- ferroelectric Pca2_1 Hf0.5Zr0.5O2(001) film sandwiched between W(110) electrodes under short-circuit conditions, 8 cation layers thick, ordered alloy, bcc W strained to match the film, abrupt interfaces, single domain, polarization relative to cubic fluorite, 1/2 extra H per outermost cation at the top interface, P pointing toward that interface: PBEsol on r²SCAN+rVV10 geometries (remark: not checked against measurements) shift of the top interface's electron barrier from the stoichiometric interface's -0.11 eV